Calculated properties

bare tungsten(110), H2O adsorbed on a full inhibitor layer of 1,3-dimethylimidazol-2-ylidene (bound by IMe → C5H7N2* + ½ H2; 3.4 per nm²), 1.48 nm² cell by r2SCAN+rVV10 -> dipole moment change per cell upon adsorption (positive end outward = positive) -0.13 e Å, work function change ΔΦ on adsorption 0.15 eV, zero-point energy correction to the adsorption energy 0.06 eV, harmonic-limit adsorption entropy at 250 °C, 1 bar -124 J/(mol K)
bare copper(111), reaction HfCp(NMe2)3 → C11H22HfN3* + H* (by C-H scission; HfCp(NMe2)3 = (cyclopentadienyl)tris(dimethylamido)hafnium) at a full inhibitor layer of butyltrihydroxysilane (bound by Si(nBu)(OH)3 → SiC4H11O3* + ½ H2; 5.4 per nm²), 1.48 nm² cell, gas at 10 Pa by transition-state theory on r2SCAN+rVV10 (remark: not checked against measurements; a surface atom is drawn up, over an unknown barrier; from a constrained structure, not a true saddle; the reference layer relaxed to a lower form; with estimated vibrations) -> Arrhenius activation energy at 250 °C, relative to the adsorbed state 3.94 eV, log₁₀ of the Arrhenius prefactor for the surface reaction starting from the adsorbed state, in s⁻¹, at 250 °C 12.7, log10(k/s⁻¹) from the adsorbed state at 250 °C -25.2, log10 of the reactive uptake coefficient at 250 °C -39.9